Computed values

an intermediate of the gas-phase ligand exchange MoO2(acac)2 + SiH3N(CH3)2 → MoO2(N(CH3)2)(acac) + SiH3OC(CH3)(CHC(CH3)(O)), singlet, with both the old and the new bonds; acac: acetylacetonate / ωB97X-D3(BJ) (ωB97X-V for some structures) / entropy with respect to the infinitely separated reactants (298 K, 1 bar) -222.4 J/(mol K)
intermediate in the gas-phase ligand-exchange reaction MoHCl<sub>4</sub> + BH<sub>3</sub> → MoH<sub>2</sub>Cl<sub>3</sub> + BH<sub>2</sub>Cl, doublet, with both the old and the new bonds, off the path / ωB97X-D3(BJ) (ωB97X-V for some structures) / entropy with respect to the infinitely separated reactants (298 K, 1 bar) -157.6 J/(mol K)
product complex of the gas-phase protolysis Ir(Me-amd)(CO)2 + HCl → IrCl(CO)2 + HMe-amd, singlet; HMe-amd: N,N'-dimethylacetamidine, Me-amd: N,N'-dimethylacetamidinate / ωB97X-D3(BJ) / entropy with respect to the infinitely separated reactants (298 K, 1 bar) -140.5 J/(mol K) / sum of Hirshfeld atomic charges Σq over the fragment from reactant 1 0.21 e
Nb(CH<sub>3</sub>)Cl<sub>4</sub>···Ga(CH<sub>3</sub>)<sub>2</sub>Cl product complex formed by gas-phase ligand exchange between NbCl<sub>5</sub> and Ga(CH<sub>3</sub>)<sub>3</sub>, multiplicity: singlet / ωB97X-D3(BJ) / entropy with respect to the infinitely separated reactants (298 K, 1 bar) -167.8 J/(mol K) / length of the additional Cl-Ga bond between the two reactants 2.39 angstrom / Mayer bond order (MBO) of the additional Cl–Ga bond linking the reactants 0.45 / sum of Hirshfeld atomic charges Σq over the fragment from reactant 1 -0.02 e
pre-reaction complex of the gas-phase protolysis NbI5 + (CH3)2NNH2 → Nb(CH3N(CH3)NH)I4 + HI, singlet / ωB97X-D3(BJ) / entropy with respect to the infinitely separated reactants (298 K, 1 bar) -191.2 J/(mol K) / sum of Hirshfeld atomic charges Σq over the fragment from reactant 1 -0.41 e
intermediate in the gas-phase ligand-exchange reaction In(CH<sub>3</sub>)Cl<sub>2</sub> + Al(CH<sub>3</sub>)<sub>3</sub> → In(CH<sub>3</sub>)<sub>2</sub>Cl + Al(CH<sub>3</sub>)<sub>2</sub>Cl, S = 0, new bonds formed and old bonds not yet broken / ωB97X-D3(BJ) / entropy with respect to the infinitely separated reactants (298 K, 1 bar) -183.0 J/(mol K) / sum of Hirshfeld atomic charges Σq over the fragment from reactant 1 0.00 e
the product complex of the gas-phase silylation Cu(iPr-amd) + Si2Cl6 → Cu(SiCl3) + SiCl3N(C(CH3)(NCH(CH3)2))(CH(CH3)2), singlet; iPr-amd: N,N'-diisopropylacetamidinate / ωB97X-D3(BJ) / entropy with respect to the infinitely separated reactants (298 K, 1 bar) -199.6 J/(mol K) / length of the additional Cu-Cl bond between the two reactants 2.26 angstrom / Mayer bond order (MBO) of the additional Cu–Cl bond linking the reactants 0.51 / length of the additional C-Si bond between the two reactants 2.30 angstrom / Mayer bond order (MBO) of the additional C–Si bond linking the reactants 0.14 / sum of Hirshfeld atomic charges Σq over the fragment from reactant 1 0.40 e
pre-reaction complex of the gas-phase oxidative addition Ni(PF<sub>3</sub>)<sub>3</sub> + CH<sub>3</sub>CH<sub>2</sub>I → Ni(C<sub>2</sub>H<sub>5</sub>)I(PF<sub>3</sub>)<sub>3</sub>, multiplicity: singlet / ωB97X-D3(BJ) (ωB97X-V for some structures) / entropy with respect to the infinitely separated reactants (298 K, 1 bar) -163.5 J/(mol K)
the reactant complex of the gas-phase protolysis TaH3Cp2 + HCl → TaH3CpCl + CpH, singlet / ωB97X-D3(BJ) / entropy with respect to the infinitely separated reactants (298 K, 1 bar) -130.2 J/(mol K) / sum of Hirshfeld atomic charges Σq over the fragment from reactant 1 0.08 e
intermediate in the insertion reaction RhCl(CO)<sub>2</sub> + GeH<sub>2</sub> → Rh(GeH<sub>2</sub>Cl)(CO)<sub>2</sub> in the gas phase, singlet state, off-pathway, with both old and new bonds present / ωB97X-D3(BJ) / entropy with respect to the infinitely separated reactants (298 K, 1 bar) -158.9 J/(mol K) / length of the additional Rh-H bond between the two reactants 1.71 angstrom / Mayer bond order (MBO) of the additional Rh–H bond linking the reactants 0.44 / sum of Hirshfeld atomic charges Σq over the fragment from reactant 1 0.03 e
product adduct of the vapor-phase abstraction step MoCl<sub>4</sub> + SiCl<sub>3</sub> → MoCl<sub>3</sub> + SiCl<sub>4</sub>, spin quartet / ωB97X-D3(BJ) / entropy with respect to the infinitely separated reactants (298 K, 1 bar) -144.7 J/(mol K) / sum of Hirshfeld atomic charges Σq over the fragment from reactant 1 -0.15 e / fragment spin population of reactant 1 2.98
the reactant complex of the gas-phase ligand exchange Hf(N(CH3)2)4 + SiH2I2 → Hf(N(CH3)2)3I + SiH2IN(CH3)2, singlet / ωB97X-D3(BJ) / entropy with respect to the infinitely separated reactants (298 K, 1 bar) -214.3 J/(mol K) / length of the additional Hf-Si bond between the two reactants 2.99 angstrom / Mayer bond order (MBO) of the additional Hf–Si bond linking the reactants 0.17 / length of the additional Hf-H bond between the two reactants 2.36 angstrom / Mayer bond order (MBO) of the additional Hf–H bond linking the reactants 0.19 / sum of Hirshfeld atomic charges Σq over the fragment from reactant 1 0.29 e
post-reaction complex of the gas-phase protolysis InHF<sub>2</sub> + H<sub>2</sub> → InH<sub>2</sub>F + HF, multiplicity: singlet / ωB97X-D3(BJ) / entropy with respect to the infinitely separated reactants (298 K, 1 bar) -109.1 J/(mol K) / length of the additional F-H bond between the two reactants 1.37 angstrom / Mayer bond order (MBO) of the additional F–H bond linking the reactants 0.26 / sum of Hirshfeld atomic charges Σq over the fragment from reactant 1 -0.04 e
reactant complex of the gas-phase ligand exchange Rh(Me-amd)(CO)2 + AlCl3 → RhCl(CO)2 + Al(Me-amd)Cl2, singlet; Me-amd: N,N'-dimethylacetamidinate / ωB97X-D3(BJ) / entropy with respect to the infinitely separated reactants (298 K, 1 bar) -187.7 J/(mol K) / sum of Hirshfeld atomic charges Σq over the fragment from reactant 1 0.38 e
Hf(C<sub>2</sub>H<sub>5</sub>)I<sub>3</sub>···Zn(C<sub>2</sub>H<sub>5</sub>)I product complex formed by gas-phase ligand exchange between HfI<sub>4</sub> and Zn(C<sub>2</sub>H<sub>5</sub>)<sub>2</sub>, multiplicity: singlet / ωB97X-D3(BJ) / entropy with respect to the infinitely separated reactants (298 K, 1 bar) -151.4 J/(mol K) / length of the additional I-Zn bond between the two reactants 2.63 angstrom / Mayer bond order (MBO) of the additional I–Zn bond linking the reactants 0.56 / sum of Hirshfeld atomic charges Σq over the fragment from reactant 1 -0.04 e
post-reaction complex of the gas-phase protolysis Si(OCH<sub>3</sub>)<sub>2</sub>(OH)<sub>2</sub> + H<sub>2</sub>O → Si(OCH<sub>3</sub>)(OH)<sub>3</sub> + CH<sub>3</sub>OH, multiplicity: singlet / ωB97X-D3(BJ) / entropy with respect to the infinitely separated reactants (298 K, 1 bar) -140.8 J/(mol K) / sum of Hirshfeld atomic charges Σq over the fragment from reactant 1 -0.02 e
the reactant complex of the gas-phase protolysis Rh(CH3O)2Cl + CH3OH → Rh(CH3O)3 + HCl, singlet / ωB97X-D3(BJ) / entropy with respect to the infinitely separated reactants (298 K, 1 bar) -165.7 J/(mol K) / sum of Hirshfeld atomic charges Σq over the fragment from reactant 1 -0.14 e
reactant complex of the gas-phase protolysis Co(Me-amd)2 + HCl → Co(Me-amd)Cl + HMe-amd, quartet; HMe-amd: N,N'-dimethylacetamidine, Me-amd: N,N'-dimethylacetamidinate / ωB97X-D3(BJ) / entropy with respect to the infinitely separated reactants (298 K, 1 bar) -123.2 J/(mol K) / sum of Hirshfeld atomic charges Σq over the fragment from reactant 1 0.16 e / fragment spin population of reactant 1 3.00
the reactant complex of the gas-phase insertion WBr5 + SiHCl → W(SiHBrCl)Br4, doublet / ωB97X-D3(BJ) / entropy with respect to the infinitely separated reactants (298 K, 1 bar) -174.5 J/(mol K) / length of the additional W-H bond between the two reactants 1.83 angstrom / Mayer bond order (MBO) of the additional W–H bond linking the reactants 0.48 / sum of Hirshfeld atomic charges Σq over the fragment from reactant 1 0.02 e / fragment spin population of reactant 1 1.01